crystal; space group; functional; remark; result
triclinic C₁₅H₁₉NO₃S; P1̄, #2; r²SCAN+rVV10; -; "field gradient Vzz (N) -10.1 ×10²¹ V/m²; field gradient's asymmetry (N) 0.32; quadrupole coupling size (N) 4.99 MHz; highest NQR line (N) 4.14 MHz; field gradient Vzz (S) -26.4 ×10²¹ V/m²; field gradient's asymmetry (S) 0.61"
orthorhombic CeEuAgTe₃; Cmcm, #63; r²SCAN+rVV10; -; "electron density of states mass 0.94 m_e; effective density of conduction states at 300 K 2.3e+19 per cm³; distance to the next conduction band of its spin 0.00 eV; distance to the conduction bottom of the other spin 0.23 eV; hole density of states mass 39 m_e; effective density of valence states at 300 K 6e+21 per cm³"
monoclinic Na₃HoCl₆; P2₁/c, #14; hybrid DFT (HSE06); 4f levels left out; theoretical band gap 6.80 eV
monoclinic SrMnInBr₅; C2/c, #15; r²SCAN+U+rVV10; -; net magnetic moment 0.00 μB/atom